Simulation summary

| Compound | System | Theory | Remark | Result |
|---|---|---|---|---|
| La2Si2O7 in the amorphous state | one H2O molecule | transition-state theory on r2SCAN+rVV10 | not checked against measurements; a learned potential made the glass; for the intact gas, which may also react with the glass; uncertain by an order of magnitude or more; a real film may be far more permeable; in some cells what the saddle joins is unconfirmed, or the barrier is only a lower bound for its path, or a lower path may be missing | decadic logarithm of the gas permeability coefficient in mol/(m s Pa), low-concentration limit, 200 °C, median of 5 model cells -24.7; decadic logarithm of the gas permeability coefficient in mol/(m s Pa), low-concentration limit, 400 °C, median of 5 model cells -22.3; decadic logarithm of the gas permeability coefficient in mol/(m s Pa), low-concentration limit, 900 °C, median of 5 model cells -19.7 |
| α-cristobalite SiO2(101) with a single-silanol density of 4.9 nm⁻² | band of the Si-O stretch of OH bonded to Si (3 modes per cell) at the reacting site after the step Si-O-H* + HfCl4 → Si-O-HfCl3* + HCl (earlier: SiCl4 binds at O-H and loses Cl as HCl, then H2O replaces the grafted group's Cl with OH, releasing HCl (three times)), lateral cell size 1.6 nm² | r2SCAN+rVV10 | the product may have lower forms | mean internuclear distance r of the bonds taking part in the stretch 1.627 Å; longitudinal Cartesian force constant between the bonded atoms 26.3 eV/Å²; contribution of the assigned motion to the band 72 % |
| Re_4 cluster on monolayer WS2 | adsorption only, no surface reaction | rev-vdW-DF2 | the same calculation in r2SCAN+rVV10 missed its lab check; rests on an intact structure that is metastable against reacting with the surface | energy of the heaped or upright form relative to the flat-lying form -1.09 eV |
| hydrogen diffusing along a symmetric Σ3 (112)[1-10] tilt grain boundary in BCC niobium | - | RPBE | the same calculation in r2SCAN missed its lab check | segregation energy from the energetically most favorable site in bulk niobium (negative if exothermic) 0.02 eV |